AM05 gives a slab cut parallel to the (100) plane of TaZrN (about 8 Å thick, with Hf for the outermost Zr) a density of states within about 0.2 eV of the Fermi level of 0.802 states/eV per atom.
PBEsol predicts that a (010)-oriented surface of SiGe in Ama2, no. 40 (22.2 Å film, hydrogen-capped) has a distance between the film's outermost nuclei other than H of 20.83 Å and a shortest distance between two atoms other than H of 2.343 Å.
PBEsol predicts that CdHgS2 in P-4m2, no. 115 has an elastic Debye temperature of 187.0 K.
r²SCAN predicts that a (10-11)-oriented surface of InGaO3 in R-3, no. 148 (8.6 Å film) has an ionization potential of 6.72 eV.
SevenNet-l3i5 (machine-learned potential) predicts that the (110) surface of rock-salt ZrN in Fm-3m (14.5 Å film) has a surface energy of 2.25 J/m².
r²SCAN predicts that a sheet of Nb2CS2 in R-3m (2 layers) (remark: doubtful) has a work function of 5.73 eV.
SCAN predicts that a neutral vacant Mo site in NbMoSe4 in P-6m2, no. 187 (24-atom cell) has a density of states within about 0.4 eV of the Fermi level of 0.671 states/eV per atom.
AM05 gives Cs8Mg4Sb3AsI4 in P1, no. 1 (remark: doubtful) a hole mass (harmonic mean over directions) of 1.344 m_e.